Task: estimate the GGA-PBEsol result for SnSi<sub>3</sub>Ge<sub>4</sub> (space group Fmm2).
Answer: theoretical largest gap near E<sub>F</sub> 0.377 eV and theoretical energy of the lowest unoccupied state relative to the highest occupied state 0.377 eV

Q: What does r²SCAN give for a neutral In vacancy (site 2 of 4) in In2PSb (space group P1) (32-atom cell)?
A: The theoretical energy of the lowest unoccupied state relative to the highest occupied state is 0.000 eV.

Q: What does PET-OMat-S (machine-learned potential) give for Fe4Co4PtNi (space group Amm2)?
A: The lowest optical-branch frequency at the BZ center (negative for an imaginary mode) is 90.28 cm^-1.

Q: What does r²SCAN give for a neutral Cd-on-Te antisite (site 4 of 6) in BeCd3Zn2Te6 (space group P1) (24-atom cell, from the pure elements) (remark: doubtful: it includes the strain energy of another functional's geometry)?
A: The E<sub>f</sub> is 3.27 eV.

Q: What does PET-OMat-S (machine-learned potential) give for a neutral Ti vacancy in TiMn2Al (space group P4/mmm) (32-atom cell, from the pure elements)?
A: The E<sub>f</sub> is 3.23 eV.

Q: What does SevenNet-0 (machine-learned potential) give for K<sub>2</sub>NaP (space group P6<sub>3</sub>mc) (remark: doubtful: the cell and its end members may not have kept one structure)?
A: The E<sub>mix</sub> (ref. Na<sub>3</sub>P and K<sub>3</sub>P, both P63/mmc) is 40.95 meV/atom.

Task: estimate the r²SCAN result for MnBiO4 (space group Cmmm).
Answer: net magnetic moment μ 0.58 μB/atom

Task: estimate the r²SCAN result for the (110) Ti<sub>4</sub>AuZn surface (space group P4/mmm) (4.2-Å-thick slab).
Answer: surface energy per unit area 1.95 J/m²

Task: estimate the r²SCAN result for an As substitutional on Rh (As<sub>Rh</sub>) in WRh<sub>3</sub> (space group P6<sub>3</sub>/mmc) (substituted fraction x = 1/18).
Answer: average DOS within approximately ±0.4 eV of the Fermi level 0.751 states/eV per atom

Q: What does GGA-PBEsol give for an As substitutional on Ru (As<sub>Ru</sub>) in rutile-type ruthenia (substituted fraction x = 1/8)?
A: The average DOS within approximately ±0.4 eV of the Fermi level is 0.609 states/eV per atom.

Task: estimate the BEEF-vdW result for an Os substitutional on Fe (Os<sub>Fe</sub>) in MnFeGe (space group Pmmn) (substituted fraction x = 1/8).
Answer: average DOS within approximately ±0.4 eV of the Fermi level 0.631 states/eV per atom, DOS spin polarization near E<sub>F</sub> -40.82 %, total spin magnetic moment of the cell 39.65 μ_B and largest atomic spin magnetic moment 3.098 μ_B

Q: What does DFT-LDA give for PdTe2 (space group P-3m1)?
A: The average DOS within approximately ±0.4 eV of the Fermi level is 0.491 states/eV per atom.

Q: What does rev-vdW-DF2 give for a Br substitutional on Se (Br<sub>Se</sub>) in Zr<sub>3</sub>S<sub>4</sub>Se<sub>2</sub> (space group P-3m1) (substituted fraction x = 1/14)?
A: The theoretical largest gap near E<sub>F</sub> is 0.478 eV and the theoretical energy of the lowest unoccupied state relative to the highest occupied state is 0.000 eV.

Task: estimate the r²SCAN result for neutral antisite Sc on the Sn sublattice (Sc<sub>Sn</sub>) in Sc<sub>6</sub>Sn<sub>2</sub>O (space group P-3m1) (calculated in a cell of 27 atoms).
Answer: average DOS within approximately ±0.4 eV of the Fermi level 0.998 states/eV per atom

Task: estimate the DFT-LDA result for Ni<sub>3</sub>Pd<sub>3</sub>AgBi (space group Amm2) (remark: doubtful).
Answer: average volume per atom 14.0 Å3/atom

Q: What does HSE give for neutral antisite Se on the Te sublattice (Se<sub>Te</sub>) in MgZnSeTe (space group R3m) (28-atom simulation cell, with respect to the elemental phases) (remark: doubtful: it includes the strain energy of another functional's geometry)?
A: The E<sub>f</sub> is -0.91 eV.

Task: estimate the GGA-PBEsol result for a neutral vacant Te site (Va<sub>Te</sub>) (site 3 of 3) in Ba<sub>2</sub>AlTe<sub>4</sub> (space group P2<sub>1</sub>/m) (calculated in a cell of 28 atoms) (remark: doubtful: the cells may differ in a second way, such as a distortion that only some of them made, so their differences needn't come from the stated change).
Answer: average DOS within approximately ±0.4 eV of the Fermi level 0.020 states/eV per atom

Task: estimate the vdW-DF3-opt1 result for a neutral Zr interstitial (Zr<sub>i</sub>) in HfZrPd<sub>4</sub>In<sub>2</sub> (space group P-6m2) (calculated in a cell of 32 atoms).
Answer: average DOS within approximately ±0.4 eV of the Fermi level 0.579 states/eV per atom

Task: estimate the PET-MAD-S 1.6 (machine-learned potential) result for a Zn substitutional on Ag (Zn<sub>Ag</sub>) in La<sub>2</sub>Ag<sub>2</sub>O<sub>5</sub> (space group C2/m) (substituted fraction x = 1/8).
Answer: substitution energy -2.16 eV

Task: estimate the DFT-LDA result for the (010) TlHfS<sub>2</sub>F surface (space group P2<sub>1</sub>/m) (7.3-Å-thick slab) (remark: doubtful: it includes the strain energy of another functional's geometry).
Answer: surface energy per unit area 0.54 J/m²

Q: What does r²SCAN give for neutral antisite W on the Pt sublattice (W<sub>Pt</sub>) (site 1 of 2) in WMo<sub>5</sub>Ir<sub>4</sub>Pt<sub>2</sub> (space group Pmm2) (calculated in a cell of 48 atoms)?
A: The mean radial shift ⟨Δr⟩ of the defect's first neighbours (negative if inward) is -0.011 Å and the largest displacement magnitude among host-lattice atoms is 0.050 Å.

Q: What does MACE-MPA-0 (machine-learned potential) give for Ca<sub>2</sub>ScCu<sub>9</sub> (space group C2/m)?
A: The single-crystal elastic constant C44 is 26.28 GPa, the Poisson's ratio (Voigt–Reuss–Hill average) is 0.338, the longitudinal wave speed c<sub>L</sub> in a polycrystal is 4.393 km s⁻¹, the transverse acoustic velocity v<sub>T</sub> in polycrystalline form is 2.175 km s⁻¹ and the θ<sub>D</sub> from the mean sound velocity is 289.1 K.

Q: What does r²SCAN give for a (110)-oriented slab of Nb<sub>8</sub>Pt (thickness of about 14 Å, with substitution of the outermost Nb by Ta)?
A: The average DOS within approximately ±0.2 eV of the Fermi level is 0.869 states/eV per atom.

Task: estimate the r²SCAN result for Si substituting for P in HgSbP (space group P3m1) (1 in 24).
Answer: average DOS within approximately ±0.4 eV of the Fermi level 0.286 states/eV per atom

Q: What does rVV10 give for AlPSe<sub>3</sub> (space group R3) (remark: without LO-TO splitting)?
A: The highest-frequency Γ mode without LO–TO splitting is 378 cm^-1.

Q: What does r²SCAN give for neutral antisite Cu on the Pt sublattice (Cu<sub>Pt</sub>) (next to 3 Au, 6 Cu and 3 Pt) in Pt<sub>3</sub>Au<sub>2</sub>Cu<sub>4</sub> (space group C2/m) (36-atom simulation cell, with respect to the elemental phases)?
A: The E<sub>f</sub> is -0.08 eV.

Q: What does HSE give for neutral antisite Pd on the Pt sublattice (Pd<sub>Pt</sub>) (site 4 of 4) in Pt<sub>9</sub>Pd<sub>2</sub>Sb (space group P4/mmm) (24-atom simulation cell, with respect to the elemental phases) (remark: doubtful: it includes the strain energy of another functional's geometry)?
A: The E<sub>f</sub> is -0.25 eV.

Q: What does r²SCAN give for a neutral Zr-on-Hf antisite (site 1 of 3) in HfZrCN (space group P3m1) (36-atom cell, from the pure elements)?
A: The E<sub>f</sub> is 0.04 eV.

Task: estimate the DFT-LDA result for a two-dimensional structure of SnSSe (space group P2/m) (2-layer stack).
Answer: E<sub>vac</sub> − E<sub>CBM</sub> 5.35 eV

Q: What does GGA-PBEsol give for a neutral Co-on-Fe antisite in Ti2FeCoSb2 (space group P-4m2) (24-atom cell)?
A: The average DOS within approximately ±0.4 eV of the Fermi level is 0.948 states/eV per atom, the DOS spin polarization near E<sub>F</sub> is -20.36 %, the total spin magnetic moment of the cell is 2.407 μ_B and the largest atomic spin magnetic moment is 0.797 μ_B.

Task: estimate the rVV10 result for a two-dimensional structure of Ge<sub>2</sub>ZrF<sub>8</sub> (space group C2/m) (1 monolayer).
Answer: theoretical band gap 4.74 eV

Q: What does r²SCAN give for a Nb substitutional on In (Nb<sub>In</sub>) (site 2 of 2) in Ti<sub>2</sub>In<sub>5</sub> (space group P4/mbm) (Nb doping level: 5%)?
A: The unit cell dimension a is 10.01 Å, the length of lattice vector c is 2.988 Å, the doped-site bond distance d<sub>avg</sub>, averaged over the 10 nearest neighbours is 2.957 Å and the change in cell volume per atom is -0.374 %.